compound & symmetry & method & remark & energy relative to the composition-weighted average of PbHg$_{2}$MgTe$_{4}$ and PbHg$_{2}$MgS$_{4}$ in their I-4 forms [meV per atom] \\
\hline
Hg2 Mg1 Pb1 S3 Te1 & P1, no. 1 & HSE06 & doubtful: it includes the strain energy of another functional's geometry & -5.935 \\
Hg2 Mg1 Pb1 S2 Te2 & C2, no. 5 & PET-MAD-S 1.6 (machine-learned potential) & doubtful: the cell and its end members may not have kept one structure & 6.902 \\